First-principles data

[DFT (PBEsol)] CoNiGe2 in Pmc21, (010) surface, 17.6 Å film: specific surface energy = 2.11 J/m^2
[DFT (PBE)] Li₄Mg₂PbSn in R-3m, neutral Li antisite on the Sn site, periodic cell with 32 atoms: average outward relaxation of the first-neighbor shell around the defect = 0.036 angstrom, displacement d_max of the most displaced host atom = 0.038 angstrom
[DFT-LDA] ZrTiS₄ in P-3m1, Ga at the Ti position, on 1 of 4 sublattice sites: computed ε(lowest unoccupied) − ε(highest occupied) = 0.000 eV
[r2SCAN+rVV10] WSeTe in P3m1, neutral Se vacancy (site 4 of 4), periodic cell with 36 atoms: computed max. energy gap near EF = 0.257 eV, computed ε(lowest unoccupied) − ε(highest occupied) = 0.257 eV
[MACE-MPA-0+D3(BJ) (machine-learned potential)] Mg₂SnSiN₄ in C2, Al at the Si position, on 1 of 4 sublattice sites: substitution energy E_sub = 1.44 eV
[revPBE] half-Heusler YNiBi, Se at the Bi position, on 1 of 8 sublattice sites (remark: doubtful: it includes the strain energy of another functional's geometry): substitution energy E_sub = -0.11 eV
[DFT (PBE)] YbZrSi2 in Amm2 (remark: without LO-TO splitting): highest Γ-point phonon frequency = 376 cm⁻¹
[DFT-LDA] Cd₃SSeTe in P3m1, Ga at the Cd position (site 6 of 6), on 1 of 18 sublattice sites (remark: doubtful: the moment doesn't fit the electron count, so bands are partly filled on this k-mesh): total spin magnetic moment of the cell = 0.543 μ_B, maximum local spin moment = 0.100 μ_B
[DFT (PBE)] Na2LiCo3O6 in C2/m, (100) surface, 6.3 Å film: mean NN distance = 1.977 angstrom, distance between the top and bottom atomic planes of the slab = 4.589 angstrom, shortest interatomic distance d_min = 1.861 angstrom
[HSEsol] (0001) alpha-quartz germania surface in P3₁21, 11.6 Å slab: ionization energy = 9.76 eV
[HSE06@PBE] wurtzite SiGe: computed min. direct gap = 0.937 eV
[revPBE+D3(BJ)] (110) chalcopyrite zinc tin antimonide surface, 6.7 Å slab: E_vac − EF = 4.52 eV
[DFT (PBEsol)] TiZn, (110) film, approx. thickness 9 Å, Ni instead of the outermost Zn: E_vac − EF = 4.17 eV
[HSE06 hybrid DFT] (11-20) InScO₃ surface in P3m1, 8.4 Å slab: electron affinity χ = 3.29 eV
[SevenNet-0 (machine-learned potential)] GaAl₃B₂As₆ in Cm, neutral B vacancy (site 2 of 2), 36-atom supercell, elemental reference states: ΔEf = -0.02 eV
[r2SCAN meta-GGA] (110) α-thorium disilicide surface, 5.8 Å slab: mean NN distance = 2.603 angstrom, distance between the top and bottom atomic planes of the slab = 4.359 angstrom, shortest interatomic distance d_min = 2.337 angstrom